Simulation summary

B2GP-PLYP-D3(BJ)//ωB97X-D3(BJ) gives dissociative electron attachment to gas-phase PF<sub>3</sub> yielding PF<sub>2</sub>⁻ + F (remark: not checked against measurements) a thermochemical threshold E<sub>th</sub>(0 K) of 4.88 eV.

r2SCAN-D4//ωB97X-D3(BJ) predicts that the gas-phase dissociative electron attachment e⁻ + Zn(NMe2)2 → Zn(NMe2)⁻ + NMe2 (remark: not checked against measurements) has a thermochemical threshold E<sub>th</sub>(0 K) of 1.38 eV.

B2GP-PLYP-D3(BJ)//ωB97X-D3(BJ) gives the gas-phase ion-pair formation e⁻ + TaCl3Br2 → TaCl2Br2⁺ + Cl⁻ + e⁻ (remark: not checked against measurements) a thermochemical threshold E<sub>th</sub>(0 K) of 7.05 eV.

ωB97M-V//ωB97X-D3(BJ) predicts that the gas-phase dissociative electron attachment e⁻ + Sc(OMe)3 → Sc(OMe)2⁻ + OCH3 (remark: not checked against measurements) has a thermochemical threshold E<sub>th</sub>(0 K) of 4.16 eV.

PBE0-D3(BJ)//ωB97X-D3(BJ) gives dissociative electron attachment to gas-phase SiH<sub>3</sub>(NH<sub>2</sub>) yielding SiH<sub>2</sub>(NH<sub>2</sub>)⁻ + H (remark: not checked against measurements) a thermochemical threshold E<sub>th</sub>(0 K) of 2.77 eV.

CCSD(T)//ωB97X-D3(BJ) predicts that the gas-phase dissociative electron attachment e⁻ + CF2ClBr → CF2Cl + Br⁻ (remark: not checked against measurements) has a thermochemical threshold E<sub>th</sub>(0 K) of -0.52 eV.

r2SCAN-D4//ωB97X-D3(BJ) gives the gas-phase dissociative electron attachment e⁻ + MgEt(OH) → MgEt⁻ + OH (remark: not checked against measurements) a thermochemical threshold E<sub>th</sub>(0 K) of 3.76 eV.

ωB97M-V//ωB97X-D3(BJ) gives dissociative ionization of gaseous Si(O)H into SiH + O⁺ + 2 e⁻ by electron impact (remark: not checked against measurements) a thermochemical threshold E<sub>th</sub>(0 K) of 19.76 eV.

PBE0-D3(BJ)//ωB97X-D3(BJ) predicts that the gas-phase ion-pair formation e⁻ + Hmmp → mmp⁺ (rearranged) + H⁻ + e⁻ (parent molecule: 1-methoxy-2-methyl-2-propanol, mmp: 1-methoxy-2-methyl-2-propoxyl radical) (remark: not checked against measurements) has a thermochemical threshold E<sub>th</sub>(0 K) of 9.29 eV.

B2GP-PLYP-D3(BJ)//ωB97X-D3(BJ) predicts that the gas-phase dissociative ionization e⁻ + HfCl4(SMe2) → HfCl3(SMe2) + Cl⁺ + 2 e⁻ (remark: not checked against measurements) has a thermochemical threshold E<sub>th</sub>(0 K) of 18.09 eV.

CCSD(T)//ωB97X-D3(BJ) gives the gas-phase dissociative ionization e⁻ + RuCl(CO) → RuCl⁺ + CO + 2 e⁻ (remark: not checked against measurements; a ground state's spin is unsure) a thermochemical threshold E<sub>th</sub>(0 K) of 10.04 eV.

ωB97M-V//ωB97X-D3(BJ) predicts that the gas-phase dissociative ionization e⁻ + P(SiH3) → P + SiH3⁺ + 2 e⁻ (remark: not checked against measurements) has a thermochemical threshold E<sub>th</sub>(0 K) of 10.69 eV.